Calculated properties

| Crystal | Space group | System | expt. | Theory | Remark | Surface energy [J/m²] |
|---|---|---|---|---|---|---|
| PdP2 (palladium diphosphide) | C2/c, No. 15 | (100) surface plane, film thickness 5.9 Å | - | PET-OMAD-S+D3(BJ) (machine-learned potential) | - | 1.39 |
| B2NP | R3m | (11-20) surface, 4.4 Å film | - | LAK | doubtful: it includes the strain energy of another functional's geometry | 0.97 |
| orthorhombic Ni3Sn2 | - | (001) surface plane, film thickness 16.4 Å | - | r2SCAN | - | 1.29 |
| OsS2 (osmium disulfide) | Pnnm, No. 58 | (100) surface plane, film thickness 9.0 Å | - | r2SCAN | - | 2.21 |
| MgCd2C3N6 | C2/m, No. 12 | (010) surface plane, film thickness 15.5 Å | - | PBEsol | - | 0.52 |
| Al2BN3 | Cmc21, No. 36 | (100) surface plane, film thickness 4.5 Å | - | PBE | - | 2.66 |
| TiTaSi4 | C2/m, No. 12 | (110) surface plane, film thickness 3.4 Å | - | PBEsol | - | 2.22 |
| B2 ruthenium monosilicide | - | (110) surface plane, film thickness 12.3 Å | - | r2SCAN | - | 1.66 |
| hcp silver | - | (11-20) surface plane, film thickness 4.3 Å | Ag (Fm-3m): mean surface energy = 1.12 J/m² (polycrystal) | PBEsol | - | 1.18 |
| GeSiO4 | I41md, No. 109 | (110) surface plane, film thickness 4.3 Å | - | PBEsol+D3(BJ) | doubtful: it includes the strain energy of another functional's geometry | 1.52 |
| corundum-type indium oxide | R-3c, No. 167 | (0001) surface plane, film thickness 9.8 Å | - | revPBE | doubtful: it includes the strain energy of another functional's geometry | 0.97 |
| hcp copper | - | (0001) surface plane, film thickness 6.3 Å | Cu (Fm-3m): mean surface energy = 1.67 J/m² (near melting point) | PBE | - | 1.33 |
| MgNb2O6 (magnesium niobate) | P-421m, No. 113 | (100) surface plane, film thickness 7.1 Å | - | PBE | - | 0.83 |
| zincblende boron phosphide | F-43m, No. 216 | (110) surface plane, film thickness 16.0 Å | - | PBEsol+D3 | doubtful: it includes the strain energy of another functional's geometry | 2.47 |
| In3N2As | Imm2, No. 44 | (100) surface plane, film thickness 5.6 Å | - | PET-OMAD-S (machine-learned potential) | - | 0.90 |
| MgSi | P-1, No. 2 | (010) surface plane, film thickness 17.3 Å | - | r2SCAN | - | 0.77 |
| Ru2Al3 | I4/mmm, No. 139 | (001) surface plane, film thickness 14.3 Å | - | LDA (VWN) | doubtful: it includes the strain energy of another functional's geometry | 1.49 |
| TiCoNi2Si2 | Pmc21, No. 26 | (010) surface plane, film thickness 20.5 Å | - | LDA | - | 2.65 |
| full-Heusler Co2FeAl | - | (110) surface plane, film thickness 8.0 Å | - | PBEsol | - | 2.61 |
| WGeSi | C2/m, No. 12 | (100) surface plane, film thickness 4.1 Å | - | PET-OMAD-S (machine-learned potential) | - | 1.96 |
| CaI2 | Pnnm | (001) surface, 13.7 Å film | - | LDA | doubtful: it includes the strain energy of another functional's geometry | 0.34 |
| ScTlS2 | P63/mmc, No. 194 | (11-20) surface plane, film thickness 7.5 Å | - | r2SCAN | - | 0.59 |
| Re2AlB2 | Cmmm, No. 65 | (110) surface plane, film thickness 11.7 Å | - | LDA | - | 3.19 |
| Au3Cd2 | C2/m, No. 12 | (001) surface plane, film thickness 9.5 Å | - | PET-OMat-S (machine-learned potential) | - | 0.65 |
| theta-alumina | - | (110) surface plane, film thickness 8.6 Å | Al2O3 (phase not stated): mean surface energy = 0.905 J/m² (face) | PBE+D3(BJ) | doubtful: it includes the strain energy of another functional's geometry | 2.25 |
| TiTaRu2 | P4/mmm, No. 123 | (110) surface plane, film thickness 6.5 Å | - | PBEsol | - | 2.60 |
| Cd2SSe | R3m, No. 160 | (11-20) surface plane, film thickness 4.2 Å | - | rev-vdW-DF2 | doubtful: it includes the strain energy of another functional's geometry | 0.39 |
| rutile germanium dioxide | - | (001) surface plane, film thickness 7.2 Å | - | rSCAN | doubtful: it includes the strain energy of another functional's geometry | 2.49 |
| SrCaNi4As4 | C2/m | (010) surface, 4.1 Å film | - | PBEsol | - | 0.93 |
| Ti2CN | P-3m1 | (10-10) surface, 7.8 Å film | - | PBE | - | 2.39 |
| AuInTe2 | P3m1, No. 156 | (11-20) surface plane, film thickness 9.3 Å | - | PBE | - | 0.11 |
| CoNiSi4 | C2/m, No. 12 | (100) surface plane, film thickness 6.2 Å | - | LDA | doubtful: it includes the strain energy of another functional's geometry | 1.56 |